Simulation summary

r2SCAN meta-GGA run on ZrNbGe₂Sb₂ (space group P4mm, tetragonal) finished: average DOS within approximately ±0.2 eV of the Fermi level = 0.269 states/eV per atom, ħω_p (directional average) = 3.150 eV, in-plane Drude plasma frequency = 3.676 eV, c-axis unscreened plasma energy = 1.655 eV, direction-averaged resistivity scaling figure of merit (ρ0λ) = 26.50 10⁻¹⁶ Ω m², bulk resistivity × MFP, basal plane = 19.75 10⁻¹⁶ Ω m²